C (Fd-3m), Al on C's site next to a vacancy of C, charge 0, spin 1/2, about Cs symmetry, nucleus: C with 3 C at 1.50 to 1.52 Å and 1 Al at 2.02 Å, 3.0 Å from the atom with the most spin, mean of 2 alike / HSE06 / isotropic HFCC for ¹³C -39.3 MHz / dipolar ¹³C hyperfine coupling constant T (A∥ = a$_{iso}$ + 2T) -15.9 MHz / spin density integrated over the atom's Voronoi cell -0.139 electrons / s-orbital spin population in the atom's PAW sphere -0.008 electrons / spin-up minus spin-down p occupation in the atom's PAW sphere -0.086 electrons
4H-SiC, pair made of carbon-site boron and silicon-site magnesium, 4H polytype, charge -2, spin 1/2, on the quasi-cubic site of C and the quasi-cubic site of Si, about C3v symmetry, nucleus: C with 4 Si at 1.86 to 1.92 Å, 2.95 Å from the atom with the most spin, mean of 3 alike / HSE06 / isotropic HFCC for ¹³C 28.7 MHz / dipolar ¹³C hyperfine coupling constant T (A∥ = a$_{iso}$ + 2T) 3.85 MHz / spin density integrated over the atom's Voronoi cell 0.040 electrons / s-orbital spin population in the atom's PAW sphere 0.004 electrons / spin-up minus spin-down p occupation in the atom's PAW sphere 0.020 electrons